We ran GGA-PBEsol on Si on W's site at the ⟨100⟩ edge dislocation in cubic wolfram (W) (#229) (Burgers vector ⟨100⟩, line along ⟨011⟩, glide plane (011), one defect per 8.9 Å of line) and found that its shortest bond length of Si at the dislocation core is 2.50 Å, its Löwdin charge on Si at the dislocation core is -0.28 e, its lowest-energy site to core center distance is 1.7 Å and its excess Voronoi volume of the lowest-energy site, evaluated in the undecorated dislocation core is -5.7 %.
When the Rh interstitial (Rh_{i}) in 4H-carborundum (4H polytype, charge +2, spin 1/2, about Cs symmetry, nucleus: C with 4 Si at 1.91 to 2.01 Å and 1 Rh at 2.20 Å, 2.2 Å from the atom with the most spin, mean of 2 alike) is calculated with HSE06 hybrid DFT, the isotropic HFCC for ¹³C is 9.17 MHz, the dipolar ¹³C hyperfine coupling constant T (A∥ = a_iso + 2T) is 2.07 MHz, the integrated spin magnetization in the atom's Voronoi volume is 0.013 electrons, the s-projected spin magnetization within the atom's PAW sphere is 0.002 electrons and the integrated p spin density inside the atomic PAW sphere is 0.004 electrons.
When an extra Ge atom in organosilicate glass (SiCOH) with one methyl group to three Si (charge +2, Fermi level at mid-gap, mean over cells' lowest sites) is calculated with HSE06 on r2SCAN geometries (remark: not checked against measurements; the glass is a bond-switching model), the solution energy relative to a free Ge atom is 0.33 eV.
When a free-standing (-111) film of 6 cation layers cut from monoclinic (P21/c) Hf0.5Zr0.5O2 (Hf and Zr in alternate planes, with 2 H2O taken up on each face per 44 Å² cell) is calculated with PBEsol on r2SCAN+rVV10 geometries (remark: the same calculation in r2SCAN+rVV10 missed its lab check), the γ_surf (mean of both faces, relative to the crystal and free H2O at 0 K) is 0.17 J m⁻² and the total-energy change on adsorption per H2O added to the pristine slab (negative if stabilizing) is -1.315 eV.
We ran harmonic transition-state theory on optB88-vdW//rev-vdW-DF2 on the surface reaction NH3(ads) → NH2(ads) + H(ads) on Ru(10-15) precovered with 1.8 ethylcyclopentadienyl groups per nm² (1.69 nm² cell) (remark: the same calculation in rev-vdW-DF2 missed its lab check on clean surfaces' barriers; any barrier to entering the layer is left out) and found that its log10(reaction probability per collision from the gas) at 300 °C, site blocking by the layer ignored is -1.4.
We ran HSE06 ΔSCF on r2SCAN+rVV10 geometries on a surface Ti atom (bonded to 5 O, and to I of the adsorbate; 0.8 Å below the adsorbate-free surface's top heavy atom) beside reacted SiH2I2 (split into H2ISi (on O and Ti) and I (on Ti)) on bare (101) surface of anatase TiO2 (coverage 0.86 per nm²) (remark: its lab check passed, but had no case like this; its calibration, in a metal, may not carry over; other products may be lower; less sure, as electrons probably drifted into a level that the hole pulls down; less sure for a transition metal in a compound) and found that its Ti 2p3/2 BE (vs. E_vac of the adsorbate-free surface, one-point calibration to experiment) is 463.40 eV.
We ran r2SCAN meta-GGA on one fluorine atom introduced into the amorphous Al60Ti40 structure (in one cell, at the highest saddle of the easiest endless path, with nearby atoms Al 2.01, Al 2.04, Ti 2.06, Ti 2.26, Ti 2.30 Å away, without zero-point energy) (remark: not checked against measurements; the chain of hops may not join up in DFT; for H in metallic glasses such barriers are mostly above the measured ones; a learned potential made the glass) and found that its activation energy for permeation per atom relative to F2 gas is -2.03 eV and its diffusion energy barrier is 1.67 eV.
When an ordered monolayer of the alcohol C4H10O (R-OH → RO* + ½ H2, R = butyl) on pristine (111) facet of Au (3.92 molecules per nm², 2 per cell) is calculated with rev-vdW-DF2 (remark: this kind of calculation missed its lab check; such tilts were far too large; without the herringbone reconstruction), the average cant angle of the tails, measured from the surface normal is 47.5 °.